First-principles data

At the r²SCAN level, Sn at the Al position (Sn_{Al}) in Sm₃AlC in Pm-3m, No. 221 (1 in 8) shows an electronic density of states near the Fermi level (within about 0.4 eV) of 1.917 states/eV per atom, a spin polarisation in the vicinity of the Fermi level of 52.79 %, a cell spin magnetic moment of 133.2 μ_B and a largest local spin magnetic moment μ_spin of 5.317 μ_B.

At the PET-OMAD-S (machine-learned potential) level, La₆AuAg₂ in P-3m1, No. 164 shows a Hill-averaged shear modulus GH of 5.69 GPa, a VRH-averaged elastic modulus E of 16.35 GPa, an elastic stiffness coefficient c11 of 59.32 GPa, an elastic stiffness coefficient c12 of 44.94 GPa, an elastic stiffness coefficient c13 of 31.21 GPa and an elastic stiffness coefficient c33 of 60.89 GPa.

At the r²SCAN+SOC level, the (10-10) surface of Ta₃W₄Mo₂ in P-3m1, No. 164 (7.8 Å film) shows an electronic density of states near the Fermi level (within about 0.2 eV) of 0.837 states/eV per atom.

At the HSE level, Sb at the vanadium position (Sb_{V}) (site 1 of 2) in Zn₂V₃O₈ in C2/m, No. 12 (1 in 6) shows a cell length a of 10.52 angstrom, a unit cell dimension b of 5.746 angstrom, a lattice parameter c of 5.042 angstrom, a ⟨dNN⟩ (dopant site, 6-fold coordination) of 1.973 angstrom and a volume change per atom of 3.069 %.

At the GGA-PBEsol level, the (110) surface of Zr5Ru4Cu in P4/mmm (4.6 Å film) shows a work function φ of 3.92 eV.

According to HSE, Bi at the Sb position (Bi_{Sb}) in La₅Ni₂Sb in Fmmm, No. 69 (1 in 4) has an electronic density of states near the Fermi level (within about 0.4 eV) of 0.890 states/eV per atom.

According to PBEsol+D3, the (11-20) surface of SrCa₂N₂ in P-3m1, No. 164 (11.8 Å film) has a VBM depth below vacuum of 1.95 eV.

At the HSE12 level, the (010) surface of Cd2ZnSe3 in Imm2 (6.3 Å film) (remark: doubtful: it includes the strain energy of another functional's geometry) shows a surface energy γ of 0.38 J m⁻².

At the GGA-PBEsol level, Ag at the Ni position (Ag_{Ni}) in TaNi in P6₃/mmc, No. 194 (1 in 18) shows a substitutional energy of 1.71 eV.

According to r²SCAN, HfTiPt₉In in I4/mmm, No. 139 has a ΔEf of -0.88 eV per atom.

According to optPBE-vdW, Mg₂PtAl in P6₃/mmc, No. 194 (remark: doubtful: it includes the strain energy of another functional's geometry) has a ΔEf of -0.73 eV per atom.

According to GGA-PBEsol, Cs2SrZn2Se4 in C2/m (remark: without LO-TO splitting) has a highest optical phonon frequency at Γ of 231 1/cm.